First-principles data

Within r2SCAN, half-Heusler MgPdSb [F-43m] is found to have a net magnetic moment μ of 0.00 μ_B/atom. Within r²SCAN+U, CoWCl5 [Cmme] is found to have a net magnetic moment μ of 0.00 μ_B/atom. Cs2PbBr6 [Fm-3m] was studied in PBE, where its net magnetic moment μ equals 0.00 μ_B/atom. Within r2SCAN, NiMn2NbO6 [P1] is found to have a net magnetic moment μ of 0.00 μ_B/atom. Within HSEsol, NaSr4O4F [I4/m] is found to have a net magnetic moment μ of 0.00 μ_B/atom. CuVBr4 [Cmcm] was studied in r²SCAN+U+rVV10 (remark: the magnetic order is undecided), where its net magnetic moment μ equals 0.33 μ_B/atom. Within r2SCAN, ErPd2Si [Pnma] (remark: 4f moments left out) is found to have a net magnetic moment μ of 0.00 μ_B/atom. When it is measured, the saturation moment per atom is 1.66 μB (Fe3C type). Within r2SCAN, BaAlH3 [Cmcm] is found to have a net magnetic moment μ of 0.00 μ_B/atom.